Simulation summary

compound, space group, theory, remark, result
tetragonal perovskite strontium hafnium oxide, -, rSCAN, -, hole mass (harmonic mean over directions) 2.173 m_e
HfZrGeTiO₈, I4̄, PBEsol, -, hole mass (harmonic mean over directions) 2.046 m_e; shear modulus (Hill average) 50.17 GPa; Young's modulus (Hill average) 139.9 GPa; elastic constant C11 398.1 GPa; elastic constant C12 183.6 GPa; elastic constant C13 127.9 GPa
GeSb₂Se₂Te₂, R3m, rev-vdW-DF2, doubtful: the gap is so narrow that the bands may be inverted, hole mass (harmonic mean over directions) 0.721 m_e
CdZn4S5, R3m, PBEsol, -, hole mass (harmonic mean over directions) 0.480 m_e; shear modulus (Hill average) 29.56 GPa; Young's modulus (Hill average) 78.26 GPa; elastic constant C11 119.0 GPa; elastic constant C12 51.91 GPa